Simulation summary

crystal  case  functional  remark  result
amorphous mixed oxide of indium, gallium and zinc in the atomic proportions 4:1:1  O atom (bonded to 2 In and 1 Ga; 3.87 Å from the defect) at interstitial H (charge -1; as a hydroxyl; nearest metals In at 2.3 Å, Zn at 2.4 Å, In at 2.5 Å, Zn at 2.5 Å and In at 2.7 Å)  HSE06 on r2SCAN geometries  such values missed their lab check; a learned potential made the glass; it may ionize in a larger cell; metals trap two of the electrons, and in HSE06 such forms are almost never as stable as charge +1  ¹⁷O NMR quadrupolar coupling parameter C_Q 6.21 MHz
Si2H6 adsorbed on Si(100)-(2×1), with one F on each dimer atom  coverage 0.85 per nm², reacted: split into SiH4 (unbound) and SiH2F (with F from the surface, on Si), 1 Si-Si and 1 Si-H bonds opened and 1 Si-H bond formed  r2SCAN+rVV10  not checked against measurements; other products may be lower  reaction energy for chemisorption from the gas, with reaction at the surface (negative = exothermic) -0.79 eV
Ge(100) slab with H surface coverage of 4.7 atoms per square nanometre, built from the bare p(2×2) surface with buckled dimers  reaction 1/2 H2(g) → H(surface), cell area 1.28 nm²  (RPA+rSE)@PBEsol//r2SCAN+rVV10  r2SCAN+rVV10 missed its lab check on metals  avg. reaction energy, zero to current coverage -0.59 eV
the gas-phase reaction InH3 + H2O → InH2(OH) + H2  -  PBE0-D3(BJ)  not checked against measurements  ΔH_rxn at 298 K -20.8 kJ/mol; ΔS of reaction at T = 298 K and p = 1 bar -11 J/(mol K)
bare (111)-oriented iridium surface  surface Ir atom (bonded to 9 Ir, and to O of the adsorbate; 0.1 Å above the adsorbate-free surface's top heavy atom; one of 3 alike) beside adsorbed atomic O, adsorbed at an areal density of 0.98/nm²  r2SCAN on r2SCAN+rVV10 geometries  -  ground-state partial charge on Ir from Bader analysis 0.18 e; Bader charge of Ir with the core hole (hole charge included) 0.02 e
non-crystalline Si3N4 with 4.3 surface NH2 and 4.3 surface NH per square nanometer  reaction CoCp(CO)2 → Co(C5H5)(CO)* + CO (CoCp(CO)2 = dicarbonyl(cyclopentadienyl)cobalt), supercell area of 1.16 nm²  HSE06-D3(BJ)//r2SCAN+rVV10  r2SCAN+rVV10 missed its lab check on barriers; a spin crossing wasn't calculated; its edge-sharing tetrahedra may be unusually reactive; its electronic state is in doubt; one patch of a glass that a learned potential made; the slab has a lower form  activation barrier from the adsorbed state 1.18 eV; E_TS − E(separated reactants) 0.36 eV
bare Cu(111)  RuO4 adsorbed on a full inhibitor layer of acetylacetone (enol) (bound by Hacac → C5H7O2* + ½ H2; 2.7 per nm²), 1.48 nm² cell  transition-state theory on r2SCAN+rVV10  not checked against measurements; the inhibitors move aside, over an unknown barrier; with estimated vibrations  Arrhenius activation energy of molecular desorption at 250 °C 4.04 eV; log10 of the prefactor of molecular desorption in s⁻¹ at 250 °C 17.0; log10(k_des/s⁻¹) for molecular desorption at 150 °C -31.1; log10(k_des/s⁻¹) for molecular desorption at 250 °C -21.9; log10(k_des/s⁻¹) for molecular desorption at 350 °C -15.7
RuO(CH2CHCHCH2)(ads) on Ru(10-15)  -  rev-vdW-DF2  a bond is so stretched that an adsorbate may be little more than its pieces  net atoms-in-molecules (AIM) charge of the adsorbate -0.79 e; work function change upon adsorption at one adsorbate per 1.35 nm² -0.34 eV; highest harmonic wavenumber of the adsorbate 3070 cm^-1
gaseous CH3CHF  name: 1-fluoroethyl radical  B2GP-PLYP-D3(BJ)//ωB97X-D3(BJ)  -  ionization energy (adiabatic) 7.86 eV; adiabatic EA -0.03 eV
wurtzite AlN with Gd on 33.3% of the cation sites  (0001) film at +2% biaxial strain, one quasi-random Al32Gd16N48 cell, single domain  r2SCAN meta-GGA  not checked against measurements  elastic stiffness coefficient c11 (Voigt notation) 230 GPa; elastic stiffness coefficient c12 (Voigt notation) 111 GPa; elastic stiffness coefficient c13 (Voigt notation) 109 GPa; elastic stiffness coefficient c33 (Voigt notation) 219 GPa; elastic stiffness coefficient c44 (Voigt notation) 80 GPa
the reaction SiCl3F* → SiCl3* + F* on Ni-terminated δ-Ni2Si(100) (axes b < a < c)  -  rev-vdW-DF2  not checked against measurements  reaction energy E_rxn, non-interacting separate adsorbates -0.26 eV
amorphous Ga-Zn oxide (Ga:Zn = 1:5)  Zn atom (neighbours O at 1.97, 1.98, 1.99 and 2.00 Å; nearest metal Zn at 2.74 Å; 4.61 Å from the defect) at an O vacancy (charge +1; the missing O was bonded to 1 Ga and 2 Zn; nearest metals Ga at 1.8 Å, Zn at 1.9 Å, Zn at 2.0 Å, Zn at 3.2 Å and Ga at 3.2 Å)  r2SCAN meta-GGA  a learned potential made the glass; this form is never the stable one in HSE06  spin-up minus spin-down s-electron count in the atomic PAW sphere 0.002 electrons; p component of the local spin magnetization in the PAW sphere 0.003 electrons; d spin density integrated over the atom's PAW sphere 0.003 electrons